Simulation summary

[DFT (r2SCAN)] Lu3Nb2WO12 [No. 2]: atomic volume = 12.2 Å3/atom
[DFT (r2SCAN)] CsLi6Ti12B32 [P6/mmm]: atomic volume = 10.1 Å3/atom